Calculated properties

formula  symmetry  system  theory  computed VBM–CBM gap [eV]
YLuSi$_{2}$O$_{7}$  C2  -0.75% biaxial strain in the (001) plane  PBE0@PBE  7.49
HfZr$_{3}$O$_{8}$  Pmmm  at 6 GPa  optB86b-vdW  3.43
SnPb2SiGe4  Amm2  +0.75% biaxial strain in the (010) plane  DFT-LDA  0.00
WMoSe$_{2}$Te$_{2}$  P3m1  -  HSE06 hybrid DFT  0.54